DFT results

r2SCAN+rVV10 predicts that the Ni (110)/CsCl (110) interface (remark: this method failed a lab check: work of separation) has a work of separation of 0.616 J/m².

r2SCAN meta-GGA gives Lu₂Se [P6₃/mmc] a r²SCAN adhesion energy per unit area on magnesium (0001) of 1.51 J/m², an interfacial energy with Mg(0001) (r2SCAN) of 0.31 J/m² and a r2SCAN wetting ratio with Mg(0001) of 1.24.

r2SCAN+rVV10 with HSE06 band edges predicts that the cubic ZrO₂ (110)/RhF₃ (101̄4) heterojunction has a barrier height for holes going from ZrO₂ to RhF₃ of -0.162 eV and a barrier height for electrons going from RhF₃ to ZrO₂ of 1.63 eV.

r2SCAN+rVV10 predicts that the As₂O₅ (110)/Te₂O₅ (101̄) interface, fit 2 has a work of separation of 0.852 J/m², a minimum interfacial distance of 1.73 angstrom and an interfacial dipole of 0.966 eV.

r2SCAN+rVV10 predicts that the AlN (101̄0)/Cu₂MgSiS₄ (010) interface has a work of separation of 0.872 J/m², a minimum interfacial distance of 1.95 angstrom and an interfacial dipole of -0.435 eV.

r2SCAN+rVV10 with HSE06 band edges predicts that the Na₂S (111)/Sb₂S₃ (100) heterojunction has a barrier height for holes going from Na₂S to Sb₂S₃ of 0.111 eV and a barrier height for electrons going from Sb₂S₃ to Na₂S of 1.91 eV.

r2SCAN+rVV10 predicts that the PaAs (100)/BeTe (110) interface, fit 2 (remark: this method failed a lab check: work of separation) has a work of separation of 0.562 J/m².

r2SCAN+rVV10 with HSE06 band edges predicts that the SrN₂O₆ (111)/Ge (111) heterojunction, fit 3 has a barrier height for holes going from SrN₂O₆ to Ge of -5.12 eV and a barrier height for electrons going from Ge to SrN₂O₆ of -0.0131 eV.

r2SCAN+rVV10 predicts that the Au (111)/Bi₂Te₃ (0001) interface has a minimum interfacial distance of 2.75 angstrom and an interfacial dipole of 0.812 eV.

r2SCAN+rVV10 predicts that the RbYS₂ (0001)/HfS₂ (0001) interface has a work of separation of 0.303 J/m², a minimum interfacial distance of 3.27 angstrom and an interfacial dipole of -3.03 eV.

r2SCAN+rVV10 with HSE06 band edges gives P-62m Pd2Si(11-21) on R-3c Ba3W2O9(11-20) (remark: this method failed a lab check: a barrier's change between two metals on one substrate) a barrier height ΦBn of 1.99 eV and a barrier height ΦBp of 2.93 eV.

r2SCAN+rVV10 with HSE06 band edges gives Cu₂SiSe₃ (010) contacted by Ca (110) (remark: this method failed a lab check: a barrier's change between two metals on one substrate) a barrier height ΦBn of 0.135 eV and a barrier height ΦBp of 1.28 eV.